Calculated properties

We ran GGA-PBEsol on 2-atom Al cluster on H-passivated Si(111) with one H per surface Si atom (lowest-energy structure found, unreacted with the surface) (remark: the same calculation in r2SCAN+rVV10 missed its lab check; the intact adatom is only metastable; rests on an intact structure that is metastable against reacting with the surface) and found that its binding energy per atom against isolated adatoms (positive if bound) is 0.35 eV and its energy to detach one atom as an isolated adatom is 0.71 eV.

We ran GGA-PBEsol on the Pt_4 cluster on the clean wurtzite ZnO(101̄0) surface (lowest-energy structure found, unreacted with the surface) (remark: the same calculation in r2SCAN+rVV10 missed its lab check; the intact adatom is only metastable; rests on an intact structure that is metastable against reacting with the surface) and found that its binding energy per atom against isolated adatoms (positive if bound) is 1.35 eV and its energy to detach one atom as an isolated adatom is 1.77 eV.